Formula	Symmetry	Case	Functional	Largest principal refractive index in the long-wavelength limit	Wemple–DiDomenico oscillator energy [eV]
calcium ferrite-type strontium indium oxide	-	-	r2SCAN with the gap of HSE06, with independent particles	1.99	9.0
double perovskite Ca2ScTaO6	-	-	r2SCAN with the gap of HSE06, with independent particles	2.01	9.5
barium zirconium borate	R-3c	-	r2SCAN with the gap of HSE06, with independent particles	1.79	11.1
wolframite-type ScNbO4	P2/c	-	r2SCAN with the gap of HSE06, with independent particles	2.21	8.4
Ca2TiSnSi2O10	P-1	-	r2SCAN with the gap of HSE06, with independent particles	1.87	9.7
Ge7Si25	P1	-	r2SCAN with the gap of HSE06, with independent particles	3.41	4.3
Sr3Hf2O7	Cmcm	-	r2SCAN with the gap of HSE06, with independent particles	1.93	10.3
CdInAsS	Pmn2_1	-	r2SCAN with the gap of HSE06, with independent particles	2.91	2.9
Mg2CdO3	P-3m1	-	r2SCAN with the gap of HSE06, with independent particles	1.93	8.6
Ti2SnO6	P-31m	-	r2SCAN with the gap of HSE06, with independent particles	2.31	7.3
AgGaOS	P2_1/c	-	r2SCAN with the gap of HSE06, with independent particles	2.34	5.7
wolframite-type magnesium wolframate	P2/c	gap: G0W0	r2SCAN with the gap of G0W0 from r2SCAN, with independent particles	2.10	9.1
K2AuBi	Cmcm	-	r2SCAN+rVV10 with the gap of HSE06, with independent particles	3.26	2.9
RbBa4Sb3O	I4/mcm	-	r2SCAN with the gap of HSE06, with independent particles	2.67	3.9
Mg2ZnAs2	P3m1	gap: G0W0	r2SCAN with the gap of G0W0 from r2SCAN, with independent particles	3.24	4.1
berndtite (stannic sulfide)	P-3m1	gap: HSE06	r2SCAN with the gap of HSE06, with independent particles	2.71	5.8
Ba2YTaO6	I4/m	-	r2SCAN with the gap of HSE06, with independent particles	2.01	9.6
Ruddlesden-Popper distrontium titanate	I4/mmm	gap: own	r2SCAN, with independent particles	2.19	6.5
KAlTiO4	P31c	-	r2SCAN with the gap of HSE06, with independent particles	1.67	10.1
ordered Mg0.25Cd0.25Zn0.5Te	I-4	-	r2SCAN with the gap of HSE06, with independent particles	2.59	4.9
silver metasilicate	P2_12_12_1	-	r2SCAN with the gap of HSE06, with independent particles	2.02	7.0
zinc tetracyanidoborate	P-3m1	-	r2SCAN+rVV10 with the gap of HSE06, with independent particles	1.63	11.2
Ca2Ti3O8	C2/m	-	r2SCAN with the gap of HSE06, with independent particles	2.10	8.0
alpha-quartz germanium(IV) oxide	-	-	r2SCAN with the gap of HSE06, with independent particles	1.69	11.5
Bi3(TeO6)(BO3)	P63	-	r2SCAN with the gap of HSE06, with independent particles	2.11	7.8
TiSn2O6	P4_2/mnm	-	r2SCAN with the gap of HSE06, with independent particles	2.16	8.4
Ba2CdS3	Pnma	-	r2SCAN+rVV10 with the gap of HSE06, with independent particles	2.26	6.6
ordered AgGaTe0.5Se1.5	C2	-	r2SCAN with the gap of HSE06, with independent particles	2.78	4.1
dipotassium cyanamide	C2/m	-	r2SCAN+rVV10 with the gap of HSE06, with independent particles	1.98	8.0
Zn2Ge3O8	P4_332	gap: own	r2SCAN, with independent particles	1.93	9.1
SrLaAl3O7	Cmm2	gap: G0W0	r2SCAN with the gap of G0W0 from r2SCAN, with independent particles	1.69	12.8
PbTi2O5	C2	-	r2SCAN with the gap of HSE06, with independent particles	2.38	7.0